Computed values

With HSE06, we obtain for a (001) slab of titanium niobium silicide Ti2NbSi6 in No. 21 (13.1 Å film) a calculated band gap Eg of 0.00 eV. Calculations on neutral H_i in lithium iron oxide LiFeO3 in No. 148 (40-atom cell) with HSE12s yield a calculated E_gap (HOMO-LUMO) of 2.067 eV, a total spin magnetic moment of the cell of 1 Bohr magnetons and a maximum atom-resolved spin moment of 3.218 Bohr magnetons. With HISS, we obtain for neutral Au_Ge in barium gold germanide BaAuGe in No. 194 (24-atom cell) a DOS near EF (about ±0.4 eV) of 0.498 states/eV per atom. Calculations on neutral V_Ta (next to 2 Mo and 6 Ta) in Ta7Mo intermetallic in No. 229 (32-atom cell) with r2SCAN yield a mean radial shift ⟨Δr⟩ of the defect's first neighbours (negative if inward) of -0.156 Å and a maximum atomic displacement in the host lattice of 0.198 Å. Calculations on a (110) slab of RhCu4Al5 intermetallic in No. 83 (18.6 Å film) with vdW-DF-C09 (remark: doubtful: it includes the strain energy of another functional's geometry) yield a surface energy σ of 2.04 J/m2. Calculations on Ga5PAs2Sb2 in No. 8 with MACE-MPA-0 (machine-learned potential) yield a ΔHf of -0.27 eV per atom. With OFR2, we obtain for CrRh3 intermetallic in No. 221 a magnetic moment of 0.36 μB/atom. With HISS+SOC, we obtain for Ga2CaSiN4(100) in No. 121 (7.4 Å film) an E_vac − E_VBM of 6.45 eV. With HSE06, we obtain for ordered MoP1.5As0.5(010) in No. 8 (9.4 Å film) a calculated band gap Eg of 0.00 eV. With rSCAN, we obtain for Ga2PbBr6 in R3 a calculated band gap Eg of 2.90 eV. With r²SCAN+D3(BJ)+SOC, we obtain for neutral Pd_Au in Pd9Au2Zn intermetallic in No. 123 (24-atom cell) a DOS near EF (about ±0.4 eV) of 1.113 states/eV per atom. Calculations on the potassium chromium oxide KCrO2 in No. 194 with r²SCAN+rVV10 (remark: not the ground state) yield a maximum atom-resolved spin moment of 2.624 Bohr magnetons.